[r2SCAN] monoclinic NbTaV₂O₈ (Pm, monoclinic) (remark: doubtful: it includes the strain energy of another functional's geometry): ΔE_mix vs. P2/m NbV₃O₈ and P2/m NbTa₃O₈ = -98.45 meV/atom